| Compound | Case | Theory | Remark | Result |
|---|---|---|---|---|
| perovskite BaTiO3 with 1 Sc for Ti and 1 interstitial H in 8 formula units | lowest arrangement found, stress-free, space group P1 | r2SCAN+rVV10 | not checked against measurements | mean bond length of Ba 2.849 Å; shortest bond of Ba 2.712 Å; effective coordination number of Ba 11.8; largest displacement of Ba from its ideal site 0.19 Å; mean bond length of Ti 1.939 Å; shortest bond of Ti 1.824 Å |
| perovskite cell of 8 BaTiO₃ units with co-substitution of 6 Ba by La and 6 Ti by Al | one quasi-random cell, stress-free, space group Ama2 | r2SCAN+rVV10 | not checked against measurements | mean bond length of Ba 2.783 Å; shortest bond of Ba 2.707 Å; effective coordination number of Ba 11.8; largest displacement of Ba from its ideal site 0.04 Å; mean bond length of La 2.664 Å; shortest bond of La 2.551 Å |